Simulation summary

With r²SCAN, we obtain for the 121Sb Mössbauer resonance in Na$_2$SbF$_5$ [P2$_1$2$_1$2$_1$, orthorhombic] a δ(Sb) relative to InSb of -5.50 mm/s, a Sb Mössbauer quadrupole coupling constant e²qQ of 11.64 mm/s, an electric field gradient V$_{zz}$ at Sb of -26.5 ×10²¹ V/m² and a η$_Q$(Sb) of 0.22.
Calculations on the 121Sb Mössbauer resonance in Y$_5$Pt$_2$Sb [I4/mcm, tetragonal] with r²SCAN yield a δ(Sb) relative to InSb of 1.73 mm/s, a Sb Mössbauer quadrupole coupling constant e²qQ of -0.21 mm/s, an electric field gradient V$_{zz}$ at Sb of 0.47 ×10²¹ V/m² and a η$_Q$(Sb) of 0.00.
With r2SCAN+rVV10, we obtain for the 121Sb Mössbauer spectrum of SrZnSbBr [R-3m] a δ(Sb) relative to InSb of 1.40 mm/s, a Sb Mössbauer quadrupole coupling constant e²qQ of 2.95 mm/s, an electric field gradient V$_{zz}$ at Sb of -6.72 ×10²¹ V/m² and a η$_Q$(Sb) of 0.00.
Calculations on the 121Sb Mössbauer resonance in ScNbSb [I4/mmm, tetragonal] with r²SCAN yield a δ(Sb) relative to InSb of 2.19 mm/s, a Sb Mössbauer quadrupole coupling constant e²qQ of 0.04 mm/s, an electric field gradient V$_{zz}$ at Sb of -0.08 ×10²¹ V/m² and a η$_Q$(Sb) of 0.00.
With r²SCAN, we obtain for the 121Sb Mössbauer spectrum of Zr5SnSb3 [P63/mcm] a δ(Sb) relative to InSb of 1.85 mm/s, a Sb Mössbauer quadrupole coupling constant e²qQ of -0.89 mm/s, an electric field gradient V$_{zz}$ at Sb of 2.04 ×10²¹ V/m² and a η$_Q$(Sb) of 0.12.
With r²SCAN, we obtain for the 121Sb Mössbauer resonance in Ti$_6$AlSb$_2$ [P$\bar{6}$2m, hexagonal] a δ(Sb) relative to InSb of 2.17 mm/s, a Sb Mössbauer quadrupole coupling constant e²qQ of -2.20 mm/s, an electric field gradient V$_{zz}$ at Sb of 5.02 ×10²¹ V/m² and a η$_Q$(Sb) of 0.00.
Calculations on the 121Sb Mössbauer resonance in Ti$_4$GeC$_2$Sb [P$\bar{6}$m2, hexagonal] with r²SCAN yield a δ(Sb) relative to InSb of -0.05 mm/s, a Sb Mössbauer quadrupole coupling constant e²qQ of 11.45 mm/s, an electric field gradient V$_{zz}$ at Sb of -26.1 ×10²¹ V/m² and a η$_Q$(Sb) of 0.00.
Calculations on the 121Sb Mössbauer resonance in Ag$_3$SnSb [P2$_1$/m, monoclinic] with r²SCAN yield a δ(Sb) relative to InSb of -2.41 mm/s, a Sb Mössbauer quadrupole coupling constant e²qQ of -2.96 mm/s, an electric field gradient V$_{zz}$ at Sb of 6.75 ×10²¹ V/m² and a η$_Q$(Sb) of 0.63.
With r²SCAN, we obtain for the 121Sb Mössbauer resonance in FrV$_2$SbO$_8$ [P$\bar{3}$, trigonal] a δ(Sb) relative to InSb of 9.09 mm/s, a Sb Mössbauer quadrupole coupling constant e²qQ of 0.11 mm/s, an electric field gradient V$_{zz}$ at Sb of -0.24 ×10²¹ V/m² and a η$_Q$(Sb) of 0.00.
Calculations on the 121Sb Mössbauer resonance in EuPdSbO$_6$ [P$\bar{3}$1c, trigonal] with r²SCAN yield a δ(Sb) relative to InSb of 7.38 mm/s, a Sb Mössbauer quadrupole coupling constant e²qQ of -2.28 mm/s, an electric field gradient V$_{zz}$ at Sb of 5.19 ×10²¹ V/m² and a η$_Q$(Sb) of 0.09.
Calculations on the 121Sb Mössbauer resonance in Ra$_2$AcSbO$_6$ [R$\bar{3}$, rhombohedral] with r²SCAN yield a δ(Sb) relative to InSb of 7.89 mm/s, a Sb Mössbauer quadrupole coupling constant e²qQ of -0.02 mm/s, an electric field gradient V$_{zz}$ at Sb of 0.046 ×10²¹ V/m² and a η$_Q$(Sb) of 0.00.
Calculations on the 121Sb Mössbauer resonance in Ba$_2$CeSbO$_6$ [C2/m, monoclinic] with r²SCAN yield a δ(Sb) relative to InSb of 8.07 mm/s, a Sb Mössbauer quadrupole coupling constant e²qQ of 0.09 mm/s, an electric field gradient V$_{zz}$ at Sb of 0.22 ×10²¹ V/m² and a η$_Q$(Sb) of 0.98.
With r2SCAN+rVV10, we obtain for the 121Sb Mössbauer spectrum of Ba2Ca2Sb2S [I4/mmm] a δ(Sb) relative to InSb of 1.30 mm/s, a Sb Mössbauer quadrupole coupling constant e²qQ of 1.84 mm/s, an electric field gradient V$_{zz}$ at Sb of -4.21 ×10²¹ V/m² and a η$_Q$(Sb) of 0.00.
Calculations on the 121Sb Mössbauer resonance in Ba$_2$SbTe$_5$ [I4mm, tetragonal] with r2SCAN+rVV10 yield a δ(Sb) relative to InSb of -3.42 mm/s, a Sb Mössbauer quadrupole coupling constant e²qQ of -6.71 mm/s, an electric field gradient V$_{zz}$ at Sb of 15.3 ×10²¹ V/m² and a η$_Q$(Sb) of 0.00.
Calculations on the 121Sb Mössbauer resonance in La$_3$SbN$_2$ [Pmmn, orthorhombic] with r²SCAN yield a δ(Sb) relative to InSb of 1.19 mm/s, a Sb Mössbauer quadrupole coupling constant e²qQ of 2.08 mm/s, an electric field gradient V$_{zz}$ at Sb of -4.75 ×10²¹ V/m² and a η$_Q$(Sb) of 0.45.
With r2SCAN+rVV10, we obtain for the 121Sb Mössbauer spectrum of Ba3Sr3Sb4As2 [P-62m] a δ(Sb) relative to InSb of 0.51 mm/s, a Sb Mössbauer quadrupole coupling constant e²qQ of -19.36 mm/s, an electric field gradient V$_{zz}$ at Sb of 44.2 ×10²¹ V/m² and a η$_Q$(Sb) of 0.00.
Calculations on the 121Sb Mössbauer resonance in Ba$_3$SbBO$_3$ [P6$_3$/mmc, hexagonal] with r2SCAN+rVV10 yield a δ(Sb) relative to InSb of 1.37 mm/s, a Sb Mössbauer quadrupole coupling constant e²qQ of 0.02 mm/s, an electric field gradient V$_{zz}$ at Sb of -0.051 ×10²¹ V/m² and a η$_Q$(Sb) of 0.00.
With r²SCAN, we obtain for the 121Sb Mössbauer resonance in Cu$_3$SbSe$_4$ [Pmn2$_1$, orthorhombic] a δ(Sb) relative to InSb of -1.97 mm/s, a Sb Mössbauer quadrupole coupling constant e²qQ of -0.44 mm/s, an electric field gradient V$_{zz}$ at Sb of 1.01 ×10²¹ V/m² and a η$_Q$(Sb) of 0.81.
Calculations on the 121Sb Mössbauer resonance in LaBiSb [Cmcm, orthorhombic] with r2SCAN+rVV10 yield a δ(Sb) relative to InSb of -1.34 mm/s, a Sb Mössbauer quadrupole coupling constant e²qQ of 13.98 mm/s, an electric field gradient V$_{zz}$ at Sb of -31.9 ×10²¹ V/m² and a η$_Q$(Sb) of 0.03.
With r²SCAN, we obtain for the 121Sb Mössbauer resonance in SbO(PO$_4$) [C2/c, monoclinic] a δ(Sb) relative to InSb of 9.22 mm/s, a Sb Mössbauer quadrupole coupling constant e²qQ of 8.49 mm/s, an electric field gradient V$_{zz}$ at Sb of -19.4 ×10²¹ V/m² and a η$_Q$(Sb) of 0.43.
Calculations on the 121Sb Mössbauer resonance in SrNi$_4$SbAs$_2$ [P4/mmm, tetragonal] with r²SCAN yield a δ(Sb) relative to InSb of 1.96 mm/s, a Sb Mössbauer quadrupole coupling constant e²qQ of -1.05 mm/s, an electric field gradient V$_{zz}$ at Sb of 2.39 ×10²¹ V/m² and a η$_Q$(Sb) of 0.00.
With r²SCAN, we obtain for the 121Sb Mössbauer resonance in Pb$_5$MnSb$_2$O$_{11}$ [Cmcm, orthorhombic] a δ(Sb) relative to InSb of 7.58 mm/s, a Sb Mössbauer quadrupole coupling constant e²qQ of 1.23 mm/s, an electric field gradient V$_{zz}$ at Sb of -2.82 ×10²¹ V/m² and a η$_Q$(Sb) of 0.50.
Calculations on the 121Sb Mössbauer resonance in Pd$_3$GaSb [P2$_1$/m, monoclinic] with r²SCAN yield a δ(Sb) relative to InSb of 0.79 mm/s, a Sb Mössbauer quadrupole coupling constant e²qQ of 4.41 mm/s, an electric field gradient V$_{zz}$ at Sb of -10.1 ×10²¹ V/m² and a η$_Q$(Sb) of 0.90.
With r²SCAN, we obtain for the 121Sb Mössbauer resonance in BaAg$_4$Sb$_2$ [P4$_2$/mnm, tetragonal] a δ(Sb) relative to InSb of 0.65 mm/s, a Sb Mössbauer quadrupole coupling constant e²qQ of 12.91 mm/s, an electric field gradient V$_{zz}$ at Sb of -29.4 ×10²¹ V/m² and a η$_Q$(Sb) of 0.58.
With r²SCAN, we obtain for the 121Sb Mössbauer resonance in LiCa$_3$SbO$_6$ [R$\bar{3}$c, rhombohedral] a δ(Sb) relative to InSb of 8.28 mm/s, a Sb Mössbauer quadrupole coupling constant e²qQ of 0.06 mm/s, an electric field gradient V$_{zz}$ at Sb of -0.135 ×10²¹ V/m² and a η$_Q$(Sb) of 0.00.
Calculations on the 121Sb Mössbauer spectrum of Hf2NiRuSb2 [I-42d] with r²SCAN yield a δ(Sb) relative to InSb of 2.82 mm/s, a Sb Mössbauer quadrupole coupling constant e²qQ of 3.03 mm/s, an electric field gradient V$_{zz}$ at Sb of 6.92 ×10²¹ V/m² and a η$_Q$(Sb) of 0.99.
With r²SCAN, we obtain for the 121Sb Mössbauer resonance in Pd$_5$ZnSb [P4/mmm, tetragonal] a δ(Sb) relative to InSb of 1.76 mm/s, a Sb Mössbauer quadrupole coupling constant e²qQ of 2.69 mm/s, an electric field gradient V$_{zz}$ at Sb of -6.13 ×10²¹ V/m² and a η$_Q$(Sb) of 0.00.
Calculations on the 121Sb Mössbauer resonance in CrCm$_2$SbO$_7$ [Imma, orthorhombic] with r²SCAN yield a δ(Sb) relative to InSb of 7.70 mm/s, a Sb Mössbauer quadrupole coupling constant e²qQ of -5.18 mm/s, an electric field gradient V$_{zz}$ at Sb of 11.8 ×10²¹ V/m² and a η$_Q$(Sb) of 0.24.
With r2SCAN+rVV10, we obtain for the 121Sb Mössbauer resonance in GaSbS$_3$ [Pnma, orthorhombic] a δ(Sb) relative to InSb of -5.98 mm/s, a Sb Mössbauer quadrupole coupling constant e²qQ of 10.92 mm/s, an electric field gradient V$_{zz}$ at Sb of -24.9 ×10²¹ V/m² and a η$_Q$(Sb) of 0.09.
With r²SCAN, we obtain for the 121Sb Mössbauer resonance in NaGeSbO$_5$ [C2/c, monoclinic] a δ(Sb) relative to InSb of 8.88 mm/s, a Sb Mössbauer quadrupole coupling constant e²qQ of 3.30 mm/s, an electric field gradient V$_{zz}$ at Sb of -7.53 ×10²¹ V/m² and a η$_Q$(Sb) of 0.56.
Calculations on the 121Sb Mössbauer resonance in Pd$_{12}$In$_3$Sb [P4/mmm, tetragonal] with r²SCAN yield a δ(Sb) relative to InSb of 0.34 mm/s, a Sb Mössbauer quadrupole coupling constant e²qQ of -0.17 mm/s, an electric field gradient V$_{zz}$ at Sb of 0.39 ×10²¹ V/m² and a η$_Q$(Sb) of 0.00.
With r²SCAN, we obtain for the 121Sb Mössbauer resonance in Zr$_4$GaC$_2$Sb [P$\bar{6}$m2, hexagonal] a δ(Sb) relative to InSb of 0.02 mm/s, a Sb Mössbauer quadrupole coupling constant e²qQ of 10.70 mm/s, an electric field gradient V$_{zz}$ at Sb of -24.4 ×10²¹ V/m² and a η$_Q$(Sb) of 0.00.